DFT results

At the r2SCAN level, the (001) surface of Ca3Pt2Bi3 (space group Cmcm) shows a surface energy of 0.53 J/m².
At the r2SCAN level, the (114) surface of RuBe3 (space group I4/mmm) shows a surface energy of 2.66 J/m².
According to r2SCAN+U, the (111) surface of Sr15CaCo8Nb8O48 (space group Cm) (no spin) has a surface energy of 1.60 J/m².
According to r2SCAN, the (112) surface of PdAu (space group I4_1/amd) has a surface energy of 1.25 J/m².
At the r2SCAN level, the (10-10) surface of ScPdGe (space group P-62m) shows a surface energy of 1.64 J/m².
According to r2SCAN, the (0001) surface of Mn5Co6Ge (space group P-3m1) has a surface energy of 2.22 J/m².
At the r2SCAN+rVV10 level, the (310) surface of ScHf3N4 (space group Pm-3m) shows a surface energy of 2.52 J/m².
According to r2SCAN, the (10-11) surface of Zr8Sn4CN3 (space group P-3m1) has a surface energy of 1.47 J/m².
At the r2SCAN level, the (001) surface of Tl4PbTe3 (space group I4/mcm) shows a surface energy of 0.15 J/m².
According to r2SCAN, the (100) surface of MgZn7Se8 (space group F-43m) has a surface energy of 0.57 J/m².
According to r2SCAN, the (001) surface of Ta5Nb2 (space group I4/mmm) has a surface energy of 2.42 J/m².
According to r2SCAN, the (10-10) surface of Nb3GaC2 (space group P63/mmc) has a surface energy of 2.02 J/m².
At the r2SCAN level, the (02-1) surface of Lu4Hf3O12 (space group P-1) shows a surface energy of 1.10 J/m².
At the r2SCAN level, the (111) surface of CaMgCu4 (space group F-43m) shows a surface energy of 1.11 J/m².
According to r2SCAN, the (100) surface of DyPdIn5 (space group P4/mmm) has a surface energy of 0.76 J/m².
At the r2SCAN+rVV10 level, the (210) surface of cubic double perovskite Sr2AlSbO6 shows a surface energy of 1.71 J/m².